According to r²SCAN+D3(BJ), a 2D slab of S3SeSn2 [C2/m] (2 layers) has a computed smallest direct gap of 1.410 eV.
According to HSE06, monoclinic Lu2O3(100) (11.2 Å film) has a computed smallest direct gap of 4.713 eV. Experimentally, bulk Lu2O3 (cubic, Ia-3) has a band gap of 5.8 eV.
According to HISS, GeSnTe2(010) [Cm] (8.6 Å film) has a computed smallest direct gap of 1.013 eV.
At the HISS level, the (101) surface of BaCaPb [P4/nmm] (13.3 Å film) (remark: doubtful: the gap is so narrow that the bands may be crossed or inverted) shows a computed smallest direct gap of 0.223 eV.